Computed values

According to EAM (force field), Cu₂Co₂AlTa [Imm2] has an elastic Debye temperature of 341.1 K.
According to GGA-PBEsol, Al2S2Se [I41md] has an elastic Debye temperature of 305.4 K.
At the GGA-PBEsol level, Zn₅Pt₆Zr [Cmmm] shows an elastic Debye temperature of 300.6 K.
According to MACE-MPA-0 (machine-learned potential), AlNiCoZrLu [Pmm2] has an elastic Debye temperature of 277.8 K.
According to GGA-PBEsol, ZrSnTe4 [Imma] has an elastic Debye temperature of 131.9 K.
At the GGA-PBEsol level, ZnCo₂Sc₂ [Immm] shows an elastic Debye temperature of 353.1 K.
According to SevenNet-l3i5 (machine-learned potential), Sn₄Zn₄CaBa₃ [C2/m] has an elastic Debye temperature of 170.0 K.
According to GGA-PBEsol, ZnAg₂Pd₂ [I4/mmm] has an elastic Debye temperature of 286.2 K.
According to GGA-PBEsol, In₅N₂P₃ [Cm] has an elastic Debye temperature of 309.1 K.
According to PET-OMat-S (machine-learned potential), NbV₃Ta₃ [R3̄] has an elastic Debye temperature of 188.4 K.
At the HSE level, Cu₂Sr₃BaAs₂O₂ [Pm] shows an elastic Debye temperature of 303.2 K.
At the HSE level, ordered Hf₀.₇₅Ti₀.₂₅O₂ [Immm] shows an elastic Debye temperature of 533.5 K.